DFT results

We ran the study of a defect in HSE06 (with r2SCAN's lattice and size correction) on Mo incorporated on the Hf sublattice (Mo_Hf) in o-HfO₂ (space group Pca2₁) and found that its depth of the defect donor level from the conduction band edge (HSE06 hybrid functional) is 3.63 eV, its HSE06 defect acceptor level above the VBM is 3.81 eV and its deepest defect transition level measured from the nearer of the VBM and CBM (HSE06) is 2.46 eV.

When Ba(C₂H₂O₄)(C₂O₄)·2H₂O (space group C2/c) is calculated with PBE0, the volume per atom is 10.8 A^3/atom.

We ran r2SCAN on Ra₃SiO₅ (space group I4/mcm) and found that its shear modulus G is 33 GPa and its modulus of elasticity in tension is 87 GPa.

We ran r2SCAN+rVV10 on CaTe₃O₈ (space group C2/c) and found that its formation energy from the elements is -1.61 eV per atom.

When LuAg₂ (space group I4/mmm) is calculated with r2SCAN, the volumetric mass density is 10.78 g/cm3, the energy relative to the most stable decomposition products is -53 meV atom⁻¹, the cohesive energy of the solid is 3.67 eV per atom and the N(EF) is 0.32 per eV per atom.

We ran r2SCAN on Pb₃TiO₆ (space group C2/m) and found that its volumetric mass density is 9.40 g/cm3, its energy relative to the most stable decomposition products is 66 meV atom⁻¹ and its cohesive energy of the solid is 4.78 eV per atom.

We ran r2SCAN+U on the (112̄0) 12R-Cs₂NaFeF₆ surface and found that its surface energy σ is 0.37 J/m2.

We ran r2SCAN+rVV10 on Al₄SbP₃ (space group Amm2) and found that its volume per atom is 22.4 A^3/atom.

When C2N2SeS2 (space group Pnma) is calculated with HSE06, the calculated min. direct gap is 3.40 eV and the calculated band gap with SOC is 3.14 eV.

We ran r2SCAN+rVV10 on the (112̄2) HfP surface (space group P6̄m2) and found that its workfunction is 3.86 eV.

When In4SeS5 (space group P3m1) is calculated with r2SCAN+rVV10, the calculated band gap Eg is 1.58 eV.

We ran r2SCAN on the (101̄7) Hf₄C₃ surface (space group R3̄m) and found that its workfunction is 3.76 eV.

When Zr₄SiAs (space group Pmc2₁) is calculated with r2SCAN, the volumetric mass density is 6.52 g/cm3, the energy relative to the most stable decomposition products is 68 meV atom⁻¹, the cohesive energy of the solid is 5.91 eV per atom and the N(EF) is 0.74 per eV per atom.

We ran r2SCAN on Ta₈Au (space group I4/mmm) and found that its volumetric mass density is 16.97 g/cm3, its energy relative to the most stable decomposition products is -7 meV atom⁻¹, its cohesive energy of the solid is 7.51 eV per atom and its N(EF) is 0.69 per eV per atom.

We ran r2SCAN+rVV10 on Ge₄Te₃S (space group R3m) and found that its magnetic moment per atom is 0.00 μB per atom.

When Co on Sn's site in Mg2SnGeP4 (space group I-4) is calculated with r2SCAN, against HSE06's band edges, the defect donor level below the conduction band edge is 1.70 eV, the acceptor level position above Ev is 0.78 eV, the ionization energy of the deepest defect level, measured from the nearer band edge is 0.98 eV, the defect-related photoluminescence (PL) peak energy is 1.17 eV and the classical capture barrier is 2.71 eV.

We ran r2SCAN+rVV10, averaged at 300 K on Cd2SnO4 (space group Pbam) and found that its ⟨mh*⟩ is 2.79 m_0.

When SrCa(O₂)₂ (space group P4/mmm) is calculated with r2SCAN, the formation energy from the elements is -2.05 eV per atom.

We ran r2SCAN on Mn₂Pd₆Cu (space group P4₂/mnm) and found that its formation energy from the elements is -0.34 eV per atom.

When Sr2ZnWO6 (space group P21/c) is calculated with an optimally tuned hybrid (PBE-based, with a spin-orbit correction), the min. direct gap minus Eg (optimally tuned hybrid DFT) is 0.13 eV.

When HoBi₇Zn₁₆V₈O₄₈ (space group P1) is calculated with r2SCAN, the volume per atom is 12.9 A^3/atom.

We ran HSE06 on famatinite-type Cu₃AsSe₄ and found that its calculated band gap Eg is 0.00 eV. Experiment gives it a band gap of 0.88 eV (298 K).

We ran PBEsol on Hf₂TiN (space group Immm) and found that its magnetic moment per atom is 0.00 μB per atom.

When the (101̄0) In₆SnBr₈ surface (space group R3̄) is calculated with r2SCAN+rVV10, the surface energy σ is 0.19 J/m2.